DFT results

rhombohedral CaSrPI [R3m, No. 160], neutral missing Sr atom (v_Sr), supercell of 28 atoms by r²SCAN → average outward breathing displacement of the defect's nearest neighbours 0.061 Å, maximum displacement of a host atom from its unrelaxed position 0.092 Å
monoclinic SnInI3 [C2/m, No. 12] by PET-OMAD-S+D3(BJ) (machine-learned potential) (remark: doubtful: it relaxed to a cell whose proportions differ from the given one's by over 8%; without LO-TO splitting) → maximum zone-center phonon frequency (no LO-TO splitting) 131 cm^-1
orthorhombic Ca2BN2F [Pnma, No. 62] by WC → calculated lowest direct bandgap 2.891 eV
monoclinic InBiTe3 [P2_1/m, No. 11] by HSE06+D3 → calculated lowest direct bandgap 0.879 eV
hexagonal GaAgSc [P6_3/mmc, No. 194] by GGA-PBEsol → density of states N(E) averaged over approximately EF ± 0.4 eV 0.677 states/eV per atom
monoclinic CoZr2Si2 [C2/m, No. 12], (0 1 0)-oriented surface, 5.8-Å-thick slab by GGA-PBEsol → density of states N(E) averaged over approximately EF ± 0.2 eV 0.979 states/eV per atom
tetragonal Au3V2 [P4/nmm, No. 129] by r²SCAN (remark: not the ground state) → density of states N(E) averaged over approximately EF ± 0.4 eV 0.699 states/eV per atom, near-EF spin polarization 37.70 %, largest atomic spin magnetic moment 2.087 μ_B
V2Sn3S10 [C2/m], sheet, 2 layers by r²SCAN → ionization potential (IP) 6.51 eV